cubic elemental tantalum (Ta) (Im-3m, no. 229) (in biaxial tension in (111), equal strains in the plane, free along its normal) was studied in r2SCAN, where its mean in-plane true stress (at 0.8% biaxial strain) equals 2.25 GPa, its mean in-plane true stress (at 2% biaxial strain) equals 5.32 GPa, its mean in-plane true stress (at 4% biaxial strain) equals 8.29 GPa and its mean in-plane true stress (at 6% biaxial strain) equals 12.5 GPa.

Within RPBE, Al2O3 (R-3c) (corundum-type structure, in biaxial tension in (0001), equal strains in the plane, free along its normal) is found to have a mean in-plane true stress (at 12% biaxial strain) of 40.9 GPa and a mean in-plane true stress (at 14% biaxial strain) of 43.9 GPa.

orthorhombic nickel monosilicide (NiSi) (Pnma, no. 62) (MnP-type structure, axes b < a < c, in biaxial tension in (100), equal strains in the plane, free along its normal) was studied in PBEsol (remark: not well converged with the k-mesh, so an early peak may not be real), where its mean in-plane true stress (at 7.2% biaxial strain) equals 13.3 GPa, its mean in-plane true stress (at 7.4% biaxial strain) equals 13.3 GPa, its mean in-plane true stress (at 7.7% biaxial strain) equals 13.0 GPa and its mean in-plane true stress (at 8% biaxial strain) equals 12.3 GPa.

cubic germanium (Ge) (Fd-3m, no. 227) (in biaxial tension in (110), equal strains in the plane, free along its normal) was studied in PBEsol, where its mean in-plane true stress (at 12% biaxial strain) equals 10.7 GPa, its mean in-plane true stress (at 14% biaxial strain) equals 11.1 GPa and its mean in-plane true stress (at 16% biaxial strain) equals 11.0 GPa.

Within r2SCAN, cubic aluminium (Al) (Fm-3m, no. 225) (in biaxial tension in (100), equal strains in the plane, free along its normal) is found to have a mean in-plane true stress (at 0.8% biaxial strain) of 1.12 GPa, a mean in-plane true stress (at 2% biaxial strain) of 2.61 GPa, a mean in-plane true stress (at 4% biaxial strain) of 4.62 GPa, a mean in-plane true stress (at 6% biaxial strain) of 6.14 GPa, a mean in-plane true stress (at 8% biaxial strain) of 7.42 GPa and a mean in-plane true stress (at 9% biaxial strain) of 7.55 GPa.

Within RPBE, trigonal silicon(IV) oxide (SiO2) (P3121, no. 152) (α-quartz structure, in biaxial tension in (10-10), equal strains in the plane, free along its normal) is found to have a mean in-plane true stress (at 8% biaxial strain) of 14.6 GPa, a mean in-plane true stress (at 10% biaxial strain) of 18.1 GPa, a mean in-plane true stress (at 12% biaxial strain) of 21.5 GPa, a mean in-plane true stress (at 14% biaxial strain) of 24.5 GPa, a mean in-plane true stress (at 16% biaxial strain) of 27.1 GPa and a mean in-plane true stress (at 18% biaxial strain) of 29.1 GPa.

hexagonal carborundum (SiC) (P63mc, no. 186) (4H polytype, in biaxial tension in (10-10), equal strains in the plane, free along its normal) was studied in PBEsol, where its mean in-plane true stress (at 0.8% biaxial strain) equals 4.28 GPa, its mean in-plane true stress (at 2% biaxial strain) equals 10.2 GPa, its mean in-plane true stress (at 4% biaxial strain) equals 19.1 GPa, its mean in-plane true stress (at 6% biaxial strain) equals 26.5 GPa, its mean in-plane true stress (at 8% biaxial strain) equals 32.6 GPa and its mean in-plane true stress (at 10% biaxial strain) equals 37.4 GPa.

Within r2SCAN, hexagonal aluminium nitride (AlN) (P63mc, no. 186) (wurtzite structure, in biaxial tension in (11-20), equal strains in the plane, free along its normal) is found to have a mean in-plane true stress (at 0.8% biaxial strain) of 3.45 GPa, a mean in-plane true stress (at 2% biaxial strain) of 8.55 GPa, a mean in-plane true stress (at 4% biaxial strain) of 16.6 GPa, a mean in-plane true stress (at 6% biaxial strain) of 23.9 GPa, a mean in-plane true stress (at 8% biaxial strain) of 30.0 GPa and a mean in-plane true stress (at 10% biaxial strain) of 35.1 GPa.

cubic wolfram (W) (Im-3m, no. 229) (in biaxial tension in (100), equal strains in the plane, free along its normal) was studied in RPBE, where its mean in-plane true stress (at 0.8% biaxial strain) equals 4.36 GPa, its mean in-plane true stress (at 2% biaxial strain) equals 10.3 GPa, its mean in-plane true stress (at 4% biaxial strain) equals 18.9 GPa, its mean in-plane true stress (at 6% biaxial strain) equals 25.8 GPa, its mean in-plane true stress (at 8% biaxial strain) equals 30.4 GPa and its mean in-plane true stress (at 8.7% biaxial strain) equals 31.1 GPa.

cubic nickel monoaluminide (NiAl) (Pm-3m, no. 221) (in biaxial tension in (100), equal strains in the plane, free along its normal) was studied in PBEsol (remark: past the first instability in r2SCAN), where its mean in-plane true stress (at 8% biaxial strain) equals 14.9 GPa, its mean in-plane true stress (at 10% biaxial strain) equals 18.3 GPa, its mean in-plane true stress (at 12% biaxial strain) equals 21.4 GPa, its mean in-plane true stress (at 14% biaxial strain) equals 24.0 GPa, its mean in-plane true stress (at 16% biaxial strain) equals 26.1 GPa and its mean in-plane true stress (at 18% biaxial strain) equals 27.7 GPa.

TiSi2 (Fddd) (C54 structure, axes b < a < c, in biaxial tension in (010), equal strains in the plane, free along its normal) was studied in RPBE, where its mean in-plane true stress (at 0.8% biaxial strain) equals 2.67 GPa, its mean in-plane true stress (at 2% biaxial strain) equals 6.27 GPa, its mean in-plane true stress (at 4% biaxial strain) equals 11.2 GPa, its mean in-plane true stress (at 6% biaxial strain) equals 14.9 GPa and its mean in-plane true stress (at 8% biaxial strain) equals 17.5 GPa.

WSi2 (I4/mmm) (C11b structure, in biaxial tension in (001), equal strains in the plane, free along its normal) was studied in r2SCAN, where its mean in-plane true stress (at 12% biaxial strain) equals 36.6 GPa.

Within PBEsol, rhombohedral lithium metatantalate (LiTaO3) (R3c, no. 161) (LiNbO3-type structure, in biaxial tension in (10-10), equal strains in the plane, free along its normal) is found to have a mean in-plane true stress (at 0.8% biaxial strain) of 2.31 GPa, a mean in-plane true stress (at 2% biaxial strain) of 5.54 GPa, a mean in-plane true stress (at 4% biaxial strain) of 9.87 GPa and a mean in-plane true stress (at 5% biaxial strain) of 11.3 GPa.

cubic molybdenum (Mo) (Im-3m, no. 229) (in biaxial tension in (100), equal strains in the plane, free along its normal) was studied in r2SCAN, where its mean in-plane true stress (at 9% biaxial strain) equals 30.3 GPa, its mean in-plane true stress (at 9.5% biaxial strain) equals 29.3 GPa and its mean in-plane true stress (at 10% biaxial strain) equals 25.6 GPa.